Computed values

Crystal  Symmetry  Method  λep  Electron mean free path at 300 K [nm]
ZrTa2C2  Immm  r²SCAN  0.326  9.528
NbMoCo2  Cmmm  r²SCAN  0.668  4.818